Simulation summary

interfacial As dangling bond backed by three Ga, with F added, in HfO2/GaAs(110), 0.9 Å below interface 1 on the GaAs side, top HfO2/GaAs(110) interface by HSE (remark: one site in one model; one charge is only metastable; a lower structure may be missing; the passivant also bonds to other atoms; the passivant doesn't stay bonded at the defect; the defect moves or rebonds away from this site; this method missed its lab check) → transition level above valence band of GaAs (0/-1) -0.40 eV
hydroxylated m-HfO2(-111) with 2.3 terminal and 2.3 bridging OH groups per nm², band of the symmetric Si-Cl stretch of Cl bonded to Si (mixed with the Hf-O stretch of O bonded to Hf and Si; Si-Si stretch of Si bonded to three Cl and Si; the higher in wavenumber of 2 such; one mode per cell) at the reacting site after the step O-H* + Si2Cl6 → O-Si(SiCl3)Cl2* + HCl (SiCl3 = trichlorosilyl), in-plane cell area of 1.3 nm² by r2SCAN+rVV10 (remark: the product may have lower forms) → mean length of the stretching bonds 2.055 Å, Cartesian force constant between the bond's two atoms (along the bond) 14.1 eV/Å², share of the named motion in the band 32 %
gas-phase dissociative ionization e⁻ + SiCpCl3 → SiCpCl2 + Cl⁺ + 2 e⁻ by CCSD(T)//ωB97X-D3(BJ) (remark: not checked against measurements) → thermochemical threshold energy at 0 K 17.67 eV
anatase-type TiO2 doped with 1 Ti-site Sb and 1 O-site N per 16 formula units, lowest-energy configuration found, zero stress, space group Pm, axes of the ideal anatase cell with a ≤ b by PBEsol on r2SCAN+rVV10 geometries (remark: this method missed its lab check) → optical permittivity along a 6.63, optical permittivity along b 6.78, optical permittivity along c 6.27
elementary step SiH2Cl2* → SiHCl2* + H* on the Co/Si-terminated CoSi(100) surface precovered by 1.3 iPr-amd nm⁻², 1.56 nm² cell, iPr-amd: N,N'-diisopropylacetamidinate by optB88-vdW//rev-vdW-DF2 (remark: the same calculation in rev-vdW-DF2 missed its lab check on clean surfaces' barriers; the clean surface's value is doubtful; the clean surface's cell may differ in width) → energy of the transition state less that on the clean surface, both relative to the gas -0.22 eV
MgBr2 on ZrSe2 (antiparallel heterobilayer, AbC AcB stacking), anion positions in capital letters, lowest plane first, strained to remove the lattice mismatch by optB86b-vdW (remark: not checked against measurements) → valence band maximum relative to the vacuum above -5.622 eV, conduction band minimum relative to the vacuum above -5.142 eV
wurtzite-structure AlN containing 16.7 at.% calcium and 16.7 at.% titanium relative to total cations, -2% biaxially strained (0001) film, disorder represented by a single Al32Ca8Ti8N48 SQS, concerted polarization flip through the flat-layered hexagonal structure by r²SCAN (remark: not checked against measurements) → switching barrier 485.9 meV per formula unit, energy of the reversed state relative to the start, with the dopants left in place -5.1 meV per formula unit, spontaneous polarization (half the charge switched along c) 128.7 μC/cm²
encounter complex for gas-phase conversion of RuCl2(CO)3 and Zn(C2H5)2 into Ru(C2H5)Cl(CO)3 and Zn(C2H5)Cl by ligand exchange, spin multiplicity 1 by r2SCAN-D4//ωB97X-D3(BJ) (remark: not checked against measurements) → enthalpy at 298 K relative to the separated reactants -55.8 kJ/mol
substitutional N on the O site in amorphous In-Zn-O (In:Zn = 5:1), at an O site with original In–O bond lengths of 2.05, 2.09 and 2.09 Å, E_F at the CBM, referenced to ½N2 and ½O2 by HSE (remark: a learned potential made the glass; not checked against measurements, and a related check on crystals missed; a single hole may be bound too weakly; one site in one model; may include the glass's own relaxation) → formation energy (charge 0) 4.59 eV
surface step Al(CH3CH(CH2)CH3)3* + CuI* → Al(CH3CH(CH2)CH3)3I* + Cu* at θ-CuAl2 (101), Al/Cu termination by rev-vdW-DF2 (remark: this method puts whole depositions too far uphill) → reaction energy (each species adsorbed separately) 0.17 eV
wurtzite aluminum nitride (space group P6_3mc), V_Al–V_N, overall spin moment 1 μB when the defect charge is -1, 0 μB when it is -2 by r²SCAN → mass-weighted displacement ΔQ between the charge states (-1/-2) 2.12 amu^½ Å, largest displacement of an atom between the charge states (-1/-2) 0.28 Å
trinickel silicide (Ni3Si) (space group Pm-3m), vacancy-assisted chromium migration, substituting for Ni, as a complex with a vacant Ni site by r²SCAN → Bader charge of Cr (in the lowest state) 0.79 e, magnetic moment of Cr (in the lowest state) 2.78 μB, relaxation volume (in the lowest state) 0.8 Å³, shortest Cr-Ni distance (in the lowest state) 2.42 Å, shortest Cr-Si distance (in the lowest state) 2.49 Å